According to SevenNet-0 (machine-learned potential), B7PSb6 (space group I-4m2) has a Voigt–Reuss–Hill shear modulus of 45.66 GPa, a Young's modulus E in the Hill approximation of 121.3 GPa, an elastic stiffness constant C11 of 179.6 GPa, an elastic stiffness constant C12 of 66.70 GPa, an elastic stiffness constant C13 of 99.85 GPa and an elastic stiffness constant C33 of 167.2 GPa.
At the r2SCAN level, RhTeS2 (space group C2/m) ((001) biaxial strain, ε = +1.6%) shows a lowest optical phonon frequency at Γ (imaginary shown as negative) of 52.35 cm⁻¹.